{"formula": "ZnMnS2", "sg": "I-42d", "case": "temperature: 300", "xc": "Boltzmann equation in the hybrid HSE06", "mean frequency-normalised phonon linewidth at 300 K from HSE06 Boltzmann transport [%]": 1.85, "proportion of lattice thermal conductivity due to interband phonon tunnelling at 300 K (Boltzmann transport, HSE06) [%]": 1.54}